DFT results

We ran r2SCAN+SOC on the Y₄AuAl₃ (110) surface (P4/mmm) (12.6-Å-thick slab) (remark: doubtful: it includes the strain energy of another functional's geometry) and found that its surface energy is 1.12 J/m².
When the (001) surface of Na6MgSn2 (C2/m) (9.2 Å film) is calculated with GGA-PBEsol, the surface energy is 0.25 J/m².
We ran r2SCAN+SOC on the Ta₂Rh₃ (100) surface (Fdd2) (9.4-Å-thick slab) (remark: doubtful: it includes the strain energy of another functional's geometry) and found that its surface energy is 2.54 J/m².
We ran PET-OMAD-S (machine-learned potential) on the NaCl-type YSe (001) surface (8.5-Å-thick slab) and found that its surface energy is 0.49 J/m².
When the NbW₃Mo₈ (010) surface (Cmmm) (4.7-Å-thick slab) is calculated with r2SCAN+SOC, the surface energy is 3.88 J/m².
When the (010) surface of La2PtCuGe4 (Amm2) (10.9 Å film) is calculated with PET-MAD-S 1.6 (machine-learned potential), the surface energy is 1.09 J/m².
When the TiAl₅ (010) surface (C2/m) (4.3-Å-thick slab) is calculated with rev-vdW-DF2 (remark: doubtful: it includes the strain energy of another functional's geometry), the surface energy is 1.05 J/m².
We ran MACE-MPA-0+D3(BJ) (machine-learned potential) on the Ca₂AlBiO₆ (010) surface (P2₁/c) (11.1-Å-thick slab) and found that its surface energy is 1.22 J/m².